{"compound": "NaTbS2", "space_group": "R-3m, #166", "system": "gap: HSE06, wavelength: 589, thickness: 500", "method": "DFT (PBE)", "remark": "4f levels left out", "theoretical Kane parameter E_p for the transition across the lowest direct bandgap [eV]": 2.21}
{"compound": "K3Mg2PCl4", "space_group": "R-3m, #166", "method": "r²SCAN+rVV10", "formation energy per atom [eV/atom]": -1.87}
{"compound": "CoF4", "space_group": "I4/mmm, #139", "method": "r²SCAN+U", "formation energy per atom [eV/atom]": -1.66}
{"compound": "TlCaCl3", "space_group": "Pnma, #62", "method": "a fit to the RPA's screening (on r²SCAN's bands)", "range-separation parameter μ [Å⁻¹]": 1.23}
{"compound": "Si2H4Cl3", "space_group": "P1, #1", "method": "r²SCAN+D4", "formation energy per atom [eV/atom]": -0.50}
{"compound": "Bi3Se4Br", "space_group": "C2/m, #12", "method": "r²SCAN+rVV10", "formation energy per atom [eV/atom]": -0.51}
{"compound": "CoVO4", "space_group": "Cc, #9", "system": "nonmagnetic calculation", "method": "r²SCAN+U", "G-modulus [GPa]": 89.9, "modulus of elasticity in tension [GPa]": 233}
{"compound": "VO(AsO4)", "space_group": "Cc, #9", "method": "r²SCAN+U", "ρ_calc [g/cm3]": 3.72, "ΔE vs. competing phases [meV/atom]": 14}
{"compound": "Cs2ZnCo2S4", "space_group": "P42/nnm, #134", "method": "DFT (r2SCAN)", "formation energy per atom [eV/atom]": -0.91}
{"compound": "Co2O3", "space_group": "Fddd, #70", "method": "r²SCAN+U", "cell volume per atom [Å3/atom]": 9.2}
{"compound": "LiSr2SiO4F", "space_group": "P21/m, #11", "method": "hybrid DFT (HSE06)", "theoretical min. direct gap [eV]": 6.81}
{"compound": "MgAl2Se4", "space_group": "I-4, #82", "method": "r²SCAN+rVV10", "ρ_calc [g/cm3]": 3.72, "cohesive energy [eV/atom]": 4.02}